Simulation summary

Within PBE, monoclinic GePt2Ru2Si3 (Pm, No. 6) (remark: doubtful) is found to have a density of states within about 0.2 eV of the Fermi level of 0.114 states/eV per atom.
Within PBEsol, rhombohedral GaMgMn2Ni4 (R-3m, No. 166) is found to have a density of states within about 0.2 eV of the Fermi level of 0.709 states/eV per atom, a spin polarisation near the Fermi level of -35.20 % and a largest spin moment on one atom of 3.321 μB.
Within LDA, orthorhombic tin(II) oxide (Pmn2_1, No. 31) is found to have an energy relative to the Cmc21 structure of -44.53 meV/atom.
monoclinic Cl8HfV (P2, No. 3) was studied in PET-OMat-S+D3(BJ) (machine-learned potential), where its volume equals 25.8 Å³ per atom.